hydroxylated (101) face of α-cristobalite SiO₂ with 4.9 OH nm⁻² present as single silanols, band of the O-H stretch of OH bonded to Si (2 modes per cell) at the reacting site before the step O-H* + Si(nPr)Cl3 → O-Si(nPr)Cl2* + HCl, 1.6 nm² surface cell | GGA-PBEsol | ⟨d⟩ of the stretching bonds: 0.979 Å
H-terminated Si(111) (one H per surface Si atom), band of the Si-H stretch of SiH bonded to three Si (9 modes per cell), 1.2 nm² surface cell | rev-vdW-DF2 | ⟨d⟩ of the stretching bonds: 1.508 Å